{"formula": "Si on Mo's site in a stack of amorphous Al2O3 between Mo(110) electrodes", "case": "in the electrode's outer plane at interface 1, at a site bonded to 3 Al + 10 Mo, 8.9×10¹³ per cm²", "xc": "r2SCAN", "remark": "one site in one model; includes a wider rearrangement of the stack; only its sign was checked against measurements", "electron barrier shift (positive for an increase in effective work function) [eV]": -0.43}
{"formula": "low-density a-InGaZnO₄ model with ρ = 5.53 g·cm⁻³", "case": "O atom (bonded to 3 In and 1 Zn; 3.86 Å from the defect) at interstitial H (charge +1; as a hydroxyl; nearest metals Zn at 2.4 Å, Ga at 2.5 Å, Ga at 2.5 Å, In at 2.6 Å and In at 3.0 Å)", "xc": "r2SCAN", "remark": "such values missed their lab check; a learned potential made the glass", "NQCC C_Q for ¹⁷O [MHz]": -2.52, "quadrupolar asymmetry parameter ηQ": 0.83}
{"formula": "NiAl", "sg": "Pm-3m", "case": "free-standing 1.07 nm thick (111) film, 13 atomic layers, both faces Al-terminated, with 7.1 N atoms/nm² adsorbed in an ordered layer on the top face, 300 K, current along [1-21]", "xc": "r2SCAN", "remark": "not checked against measurements", "ballistic conductance per unit width [G₀/nm]": 8.64, "G_ballistic/A [×10¹⁵ S/m²]": 0.623, "ballistic conductance per unit area normalised by its bulk value": 0.595, "(σ/τ)/(σ/τ)_bulk at equal constant τ": 0.378, "ballistic conductance ratio G/G_clean (same crystallographic direction)": 0.918}
{"formula": "wurtzite GaN", "sg": "P63mc", "case": "Be on Ga's site next to interstitial H, charge 0, C3v symmetry, local vibrational mode: the highest of 5, mainly a stretch of N-H", "xc": "r2SCAN", "harmonic vibrational wavenumber [cm-1]": 3553, "harmonic wavenumber with deuterium substituted for the hydrogen atom of the defect [cm-1]": 2587, "ν̃_harm (¹⁴N → ¹⁵N at an N 1.01 Å from the defect H) [cm-1]": 3546}
{"formula": "4H polytype of SrZrO₃", "case": "at zero stress", "xc": "PBEsol", "remark": "not checked against measurements; the 4H hexagonal cell's phonons weren't tested", "energy with the perovskite phase taken as zero [meV per formula unit]": 592.2}
{"formula": "clean (111) facet of Ir", "case": "butanethiol adsorbed, simulation cell cross-section 1.02 nm²", "xc": "r2SCAN+rVV10", "dipole moment change per cell upon adsorption (positive end outward = positive) [e Å]": 0.70, "ΔWF upon adsorption [eV]": -1.24, "zero-point vibrational energy correction to E_ads [eV]": 0.01, "entropy of adsorption in the harmonic approximation at 250 °C and 1 bar [J/(mol K)]": -191}
{"formula": "Ge-doped InGaZnO₄ (R3m, 25% of Ga sites substituted, 3.1×10²¹ cm⁻³)", "case": "host crystal with unmixed Ga and Zn layers at its undoped r2SCAN lattice constants, regularly spaced neutral dopants, without spin-orbit effects", "xc": "HSE06 on r2SCAN geometries", "remark": "not checked against measurements", "change in VBM energy due to doping, with the host atom cores as reference [eV]": -0.136, "fraction of spectral weight preserved at the valence band edge [%]": 96, "VBM weight on Ge [%]": 0.1, "change in CBM energy due to doping, with the host atom cores as reference [eV]": -0.559, "unfolded spectral weight of the conduction band minimum [%]": 97, "Ge-projected weight of the conduction-band edge [%]": 8.6}
{"formula": "bare C54-TiSi2(001)", "case": "etch step ClF3(g) → ClF (near the surface, with no covalent bond to it) + F (on 1 Si and 1 Ti) + F (on 1 Ti) (ClF3 breaking its Cl-F bond), 1.57 nm^2 surface supercell", "xc": "RPBE//r2SCAN+rVV10", "remark": "not checked against measurements; the surface is metastable, as it has a lower form", "reaction energy referenced to the separated reactants [eV]": -6.81}
{"formula": "B19 MoPt", "xc": "r2SCAN", "remark": "not checked against measurements", "electron-phonon interaction constant lambda": 0.403, "a-axis transport EPC constant": 0.402, "λtr (∥ b)": 0.558, "transport electron-phonon coupling strength λtr for current along c": 0.377, "logarithmically averaged phonon energy ħω_log [meV]": 19.0}
{"formula": "the gas-phase reaction RuO4 + SiF(OSiH3)3 → RuO3(OSi(OSiH3)3)F", "case": "second reactant: a molecular model of a fluoride; surface modeled: silica", "xc": "transition-state theory with Eckart tunneling on ωB97M-V//ωB97X-D3(BJ)", "remark": "not checked against measurements; a lower saddle may exist", "log10 P_rxn (per collision, T = 100 °C, high-pressure limit)": -24.6, "log10 P_rxn (per collision, T = 200 °C, high-pressure limit)": -20.5, "log10 P_rxn (per collision, T = 300 °C, high-pressure limit)": -17.9, "log10 P_rxn (per collision, T = 400 °C, high-pressure limit)": -16.0}
{"formula": "α-cristobalite SiO2(101) with 4.9 Si-H per nm²", "case": "etch step (*O)3SiH + HF(g) + HF(g) → (*O)2SiHF + *OH + HF(g) (HF breaking the Si-O back bond, with a second HF as the proton's relay), supercell cross-section 1.63 nm²", "xc": "r2SCAN+rVV10", "remark": "not checked against measurements; a better way to the gas may need less", "desorption energy E_des of the volatile product [eV]": 0.36}
{"formula": "cubic Si (elemental silicon)", "sg": "#227", "case": "Si-site Sn impurity at the 90-degree Shockley partial dislocation, Burgers vector 1/6⟨112⟩, line along ⟨110⟩, glide plane (111), core structure: glide set, with the single-period reconstruction, one defect per 15.4 Å of line", "xc": "r2SCAN", "remark": "this method missed its lab check", "defect–dislocation binding energy at EF = EV + 0.08 eV, positive for attraction [eV]": 0.48, "defect–dislocation binding energy at EF = EV + 0.59 eV, positive for attraction [eV]": 0.48}